1. MoSi2-type Ti$_{2}$Pd, (101) surface plane, Ti termination above Pd: r²SCAN direction-averaged surface stress (tensile positive) 3.0 N/m
2. tetragonal BaMgGe (P4/nmm), (001) surface plane, Ba termination above Ge: r²SCAN direction-averaged surface stress (tensile positive) 0.9 N/m
3. orthorhombic BaAg$_{3}$Al$_{2}$ (Cmcm), (001) surface plane, a half-occupied layer of Al termination above BaAg$_{3}$: r²SCAN direction-averaged surface stress (tensile positive) 0.3 N/m
4. monoclinic La$_{2}$Co$_{2}$Ga$_{2}$C (C2/m), (001) surface plane, La termination above Ga: r²SCAN direction-averaged surface stress (tensile positive) 1.0 N/m
5. Nd3Ni2Sn7 (Cmmm), (151) surface, ending in Ni over NdSn3: r²SCAN direction-averaged surface stress (tensile positive) 0.6 N/m
6. monoclinic AgSn$_{2}$Sb$_{3}$ (Cc), (010) surface plane, a half-occupied layer of Sn$_{2}$Sb$_{2}$ termination above AgSnSb$_{2}$: r²SCAN+rVV10 direction-averaged surface stress (tensile positive) 1.1 N/m
7. Ruddlesden–Popper Sr3Ti2O7 (I4/mmm), (101) surface, ending in half a plane of O over TiO, O and Sr: r²SCAN direction-averaged surface stress (tensile positive) 0.9 N/m
8. tetragonal Zn$_{3}$Al$_{5}$ (P4/mmm), (100) surface plane, a half-occupied layer of Zn$_{2}$Al$_{2}$ termination above ZnAl$_{3}$: r²SCAN direction-averaged surface stress (tensile positive) 1.4 N/m
9. TiN, (110) surface plane, a half-occupied layer of TiN termination above TiN: r²SCAN direction-averaged surface stress (tensile positive) 2.3 N/m
10. Sc6IrO12 (R-3), (10-11) surface, ending in 2 O over Sc: r²SCAN direction-averaged surface stress (tensile positive) -1.8 N/m
11. L12 Cu$_{3}$Al (Pm$\bar{3}$m), (111) surface plane, Cu$_{3}$Al termination above Cu$_{3}$Al: r²SCAN direction-averaged surface stress (tensile positive) 2.5 N/m
12. orthorhombic Y$_{3}$SbTe$_{2}$ (Immm), (010) surface plane, Y$_{3}$SbTe$_{2}$ termination above Y$_{3}$SbTe$_{2}$: r²SCAN+rVV10 direction-averaged surface stress (tensile positive) 1.7 N/m